DFT results

With RPBE//r2SCAN+rVV10, we obtain for the reaction Pd* + 2 Cl* + Hhfac(g) → Pd vacancy + PdCl(hfac)(g) + HCl(g) at a top Pd atom (originally bonded to 4 Cl) on α-phase PdCl2(110) (1.55 nm² cell) (remark: r2SCAN+rVV10 missed its lab check on which materials etch) an overall reaction energy per atom removed of 2.14 eV. With ωB97M-V//r2SCAN+rVV10, we obtain for the reaction Al* + 3 F* + 2 CO(g) → Al vacancy + AlF3(CO)2(g) at a top Al atom (originally bonded to 5 F) on α-phase AlF3(11-20) (1.39 nm² cell) (remark: not checked against measurements) an overall reaction energy per atom removed of 3.09 eV. Calculations on the reaction Zr* + 4 F* + Zn(C2H5)2(g) → Zr vacancy + ZrF3(C2H5)(g) + ZnF(C2H5)(g) at a top Zr atom (originally bonded to 6 F) on ZrF4 in the amorphous phase (1.39 nm² cell) with RPBE//r2SCAN+rVV10 (remark: r2SCAN+rVV10 missed its lab check on which materials etch; one site of one small amorphous model) yield an overall reaction energy per atom removed of 2.48 eV. Calculations on the reaction Cu* + HCl(g) + PMe3(g) → Cu vacancy holding 1 H + CuCl(PMe3)(g) at a top Cu atom (originally bonded to 1 O) on clean Cu2O(111) slab (1.24 nm² cell) with rev-vdW-DF2//r2SCAN+rVV10 (remark: not checked against measurements; its electronic state is in doubt) yield an overall reaction energy per atom removed of -1.02 eV. Calculations on the reaction Y* + 3 F* + 3 SiCl4(g) → YCl3(g) + 3 SiFCl3(g) at the added Y atom (originally bonded to 6 F) on YF3(010) plus one YF3 unit (1.66 nm² cell) with RPBE//r2SCAN+rVV10 (remark: r2SCAN+rVV10 missed its lab check on which materials etch) yield an overall reaction energy per atom removed of 0.80 eV. Calculations on the reaction Fe* + 3 F* + Sn(acac)2(g) → Fe vacancy + FeF2(acac)(g) + SnF(acac)(g) at a top Fe atom (originally bonded to 5 F) on FeF3(01-12) at its fivefold site (1.33 nm² cell) with HSE06-D3(BJ)//r2SCAN+rVV10 (remark: r2SCAN+rVV10 missed its lab check on which materials etch) yield an overall reaction energy per atom removed of 3.13 eV. Calculations on the reaction Al* + 3 F* + H2O(g) → Al vacancy + AlF2(OH)(g) + HF(g) at a top Al atom (originally bonded to 3 F and 3 O) on F-terminated α-Al2O3(0001) (10.2 F/nm²) (in a rebuilt form of the surface, 1.37 nm² cell) with HSE06-D3(BJ)//r2SCAN+rVV10 (remark: r2SCAN+rVV10 missed its lab check on which materials etch; the surface has many rebuilt forms, and lower ones may exist) yield an overall reaction energy per atom removed of 4.99 eV. With ωB97M-V//r2SCAN+rVV10, we obtain for the reaction Hf* + 4 F* + 3 Zn(C2H5)2(g) → Hf vacancy + HfF(C2H5)3(g) + 3 ZnF(C2H5)(g) at a top Hf atom (originally bonded to 6 F) on HfOF2 in the amorphous phase (1.39 nm² cell) (remark: r2SCAN+rVV10 missed its lab check on which materials etch; one site of one small amorphous model) an overall reaction energy per atom removed of 6.59 eV. Calculations on the etch reaction GaF3(s) + en(g) → GaF3(en)(g) (en = ethylenediamine) of GaF3(s) in R-3c with ωB97M-V//r2SCAN+rVV10 (remark: only r2SCAN+rVV10 has a lab check's verdict) yield an overall reaction energy per atom removed of 0.69 eV. Calculations on the reaction Hf* + 4 F* + 2 HBr(g) → Hf vacancy + HfF2Br2(g) + 2 HF(g) at a top Hf atom (originally bonded to 6 F; already out on the surface, 6.3 Å from its lattice site) on fluorinated monoclinic HfO2(-111), with 18.3 F per nm² (in a rebuilt form of the surface, 1.31 nm² cell) with HSE06-D3(BJ)//r2SCAN+rVV10 (remark: r2SCAN+rVV10 missed its lab check on which materials etch; the surface has many rebuilt forms, and lower ones may exist; the surface is metastable, as it has a lower form) yield an overall reaction energy per atom removed of 2.68 eV. Calculations on the etch reaction LiF(s) + CH3COOH(g) → Li(CH3COO)(g) + HF(g) of bulk LiF in Fm-3m with ωB97M-V//r2SCAN+rVV10 (remark: only r2SCAN+rVV10 has a lab check's verdict) yield an overall reaction energy per atom removed of 2.56 eV. Calculations on the reaction Ni* + 2 F* + CH3OH(g) → Ni vacancy + NiF(OCH3)(g) + HF(g) at a top Ni atom (originally bonded to 5 F) on (110) surface of NiF2 (1.20 nm² cell) with ωB97M-V//r2SCAN+rVV10 (remark: r2SCAN+rVV10 missed its lab check on which materials etch) yield an overall reaction energy per atom removed of 5.80 eV.